Calculations on the 119Sn Mössbauer effect in F4SnSr [#123] with DFT-r2SCAN yield an isomer shift against CaSnO3 or SnO2 (Sn) of 4.69 mm/s, a quadrupole splitting (Sn) of -0.04 mm/s, a field gradient Vzz (Sn) of 0.45 ×10²¹ V/m² and a field gradient's asymmetry (Sn) of 0.00.
Calculations on CuIn3Sr2 [#8] with DFT-r2SCAN yield a reflectance (450 nm) of 53 %, a reflectance (550 nm) of 60 %, a reflectance (633 nm) of 59 % and a reflectance (650 nm) of 58 %.
With DFT-r2SCAN, we obtain for Al4Au3CuLa2 [#115] a wavelength (dip in reflectance) of 580 nm and a reflectance (dip in reflectance) of 47 %.
Calculations on Mg2Mn3S8Sc [#12] with DFT-r2SCAN yield a nearest neighbours (Mn–S) of 2.35 Å, a nearest neighbours (Mg–S) of 2.43 Å and a nearest neighbours (Sc–S) of 2.54 Å.
Calculations on Pd2Sr3Zn4 [#12] with DFT-r2SCAN yield an elastic constant (C11) of 64.8 GPa, an elastic constant (C12) of 41.7 GPa, an elastic constant (C13) of 30.8 GPa, an elastic constant (C22) of 81.5 GPa, an elastic constant (C23) of 40.8 GPa and an elastic constant (C33) of 70.3 GPa.
With DFT-r2SCAN, we obtain for Ca2HfN4Zr [#10] a gap slope with pressure of -9.0 meV/GPa, a calculated gap slope with log volume of 1.60 eV, a calculated least direct gap slope with log volume of 1.65 eV and a hydrostatic bulk modulus of 178 GPa.
Calculations on CuPtS2 [#53] with DFT-HSE06 yield a calculated band gap of 0.00 eV.
With DFT-r2SCAN, we obtain for Ta5Ti2 [#139] a bulk modulus of 162 GPa.
Calculations on C4H2N5NaO [P21/c] with r2SCAN+rVV10 yield an elastic constant (C44) of 6.6 GPa, an elastic constant (C55) of 5.2 GPa, an elastic constant (C66) of 5.0 GPa, an elastic constant (C15) of -0.3 GPa, an elastic constant (C25) of 1.2 GPa and an elastic constant (C35) of -11.4 GPa.
With r2SCAN+rVV10, we obtain for BrGaY [#164] a plasma frequency of 1.12 eV, a rms Fermi velocity of 2.54 ×10⁵ m/s, a resistivity times mean free path of 105 ×10⁻¹⁶ Ω m², a lowest plasma frequency of 0.57 eV, a highest plasma frequency of 1.32 eV and a resistivity times mean free path along best axis of 78.5 ×10⁻¹⁶ Ω m².
Calculations on LaRuZn11 [#12] with DFT-r2SCAN yield a bulk modulus of 96 GPa.
Calculations on Zr3NbRu4 [Pmmm] with DFT-r2SCAN yield a states at the Fermi level of 0.50 per eV per atom.
With r2SCAN+SOC, we obtain for Na2PtS2 [Cmc21] a valence spin splitting of 15 meV, a valence spin splitting coefficient α of 0.12 eV Å and a conduction spin splitting of 8 meV.
With r2SCAN+rVV10, we obtain for Ba2OS [#36] an electron density of states mass of 0.55 m_e, an effective density of conduction states at 300 K of 1e+19 per cm³, a distance to the next conduction band of 1.10 eV, a hole mass of 4.1 m_e, a hole density of states mass of 6.5 m_e and an effective density of valence states at 300 K of 4.1e+20 per cm³.
Calculations on NpOS [#129] with DFT-r2SCAN yield a site moments (Np) of 2.70 μB, a site moments (O) of -0.04 μB and a site moments (S) of -0.09 μB.
With DFT-r2SCAN, we obtain for InMg [#51] a resistivity times mean free path along worst axis of 10.4 ×10⁻¹⁶ Ω m².
With DFT-r2SCAN, we obtain for AlInNb2Pt2 [#6] a nearest neighbours (Nb–Pt) of 2.57 Å, a nearest neighbours (Pt–Al) of 2.58 Å and a nearest neighbours (Pt–In) of 2.67 Å.
With DFT-r2SCAN, we obtain for the 121Sb Mössbauer effect in Ni2PdSb6 [#162] an isomer shift against InSb (Sb) of -1.08 mm/s, a quadrupole coupling (Sb) of -5.54 mm/s, a field gradient Vzz (Sb) of 12.6 ×10²¹ V/m² and a field gradient's asymmetry (Sb) of 0.58.
Calculations on H4Na2O6Te [#15] with r2SCAN+rVV10 shifted to the HSE06 gap yield an onset of direct absorption at 1 per μm of 5.18 eV, a calculated onset above band gap of 0.26 eV, an onset of direct absorption at 10 per μm of 6.03 eV, a direct absorption at 589 nm of 0.00 per μm and an efficiency of an ideal solar cell 0.5 μm thick by direct absorption of 0.0 %.
With DFT-r2SCAN, we obtain for FLaO4Ru [#12] an elastic constant (C11) of 66.4 GPa, an elastic constant (C12) of 22.6 GPa, an elastic constant (C13) of 40.6 GPa, an elastic constant (C22) of 119 GPa, an elastic constant (C23) of 26.8 GPa and an elastic constant (C33) of 92.8 GPa.
With DFT-r2SCAN, we obtain for Hf6CoPt2 [Amm2] a plasma frequency of 2.52 eV, a rms Fermi velocity of 2.29 ×10⁵ m/s, a resistivity times mean free path of 19.9 ×10⁻¹⁶ Ω m², a lowest plasma frequency of 1.51 eV, a highest plasma frequency of 3.75 eV and a resistivity times mean free path along best axis of 9.91 ×10⁻¹⁶ Ω m².
With r2SCAN+rVV10, we obtain for AgTa2Te4 [Pm] a formation energy of -0.34 eV/atom.
Calculations on NiRhSn4Sr2 [#38] with DFT-r2SCAN yield a shear modulus of 29.6 GPa, a Young's modulus of 76.2 GPa, a Poisson ratio of 0.29, a density of 6.96 g/cm³, a hydrostatic bulk modulus of 56.8 GPa and a universal anisotropy index of 0.84.
With DFT-r2SCAN, we obtain for B6Ir11Zn6 [#47] a volume of 12.2 Å³/atom.
Calculations on Al5Ba2Ca3In [#187] with DFT-r2SCAN yield an electrons per atom (filled shells, Ba 5p) of 6.0, a band centre from the Fermi level (filled shells, Ba 5p) of -13.95 eV, an electrons per atom (filled shells, In 5s) of 1.6, a band centre from the Fermi level (filled shells, In 5s) of -4.87 eV, an electrons per atom (filled shells, In 5p) of 3.4 and a band centre from the Fermi level (filled shells, In 5p) of -0.67 eV.
With DFT-r2SCAN, we obtain for Ba2AuZn3Ga4 [P-4m2] an electrons per atom (filled shells, Ba 5p) of 6.0, a band centre from the Fermi level (filled shells, Ba 5p) of -13.36 eV, an electrons per atom (filled shells, Au 5d) of 9.6, a band centre from the Fermi level (filled shells, Au 5d) of -4.82 eV, an electrons per atom (filled shells, Zn 3d) of 10 and a band centre from the Fermi level (filled shells, Zn 3d) of -7.33 eV.
Calculations on As2La4SeSi [#10] with DFT-HSE06 yield a calculated band gap of 0.00 eV.
With DFT-r2SCAN, we obtain for Mg4Rh [#87] an elastic constant (C11) of 88.8 GPa, an elastic constant (C12) of 18.2 GPa, an elastic constant (C13) of 41.1 GPa, an elastic constant (C33) of 127 GPa, an elastic constant (C44) of 57.7 GPa and an elastic constant (C66) of 33.0 GPa.
With r2SCAN+rVV10, we obtain for SSe2Sn3 [#164] a shear modulus of 33.0 GPa, a Young's modulus of 83.0 GPa, a Poisson ratio of 0.26, a density of 5.84 g/cm³, a hydrostatic bulk modulus of 57.2 GPa and a universal anisotropy index of 2.1.
With DFT-r2SCAN, we obtain for Ca2Fe2NP2 [#12] an energy above hull of 0.0 meV/atom, a cohesive energy of 4.54 eV/atom and a density of 3.86 g/cm³.
Calculations on AlBiO6Rh [#163] with DFT-r2SCAN yield an electrons per atom (filled shells, Rh 4d) of 6.9, a band centre from the Fermi level (filled shells, Rh 4d) of -3.59 eV, an electrons per atom (filled shells, O 2p) of 4.9 and a band centre from the Fermi level (filled shells, O 2p) of -3.66 eV.
Calculations on CaLaNi2P2 [P-3m1] with DFT-r2SCAN yield an interband ε2 (0.5 eV) of 40, an interband ε2 (0.75 eV) of 30, an interband ε2 (1 eV) of 17, an interband ε2 (1.25 eV) of 10, an interband ε2 (1.5 eV) of 7.4 and an interband ε2 (2 eV) of 15.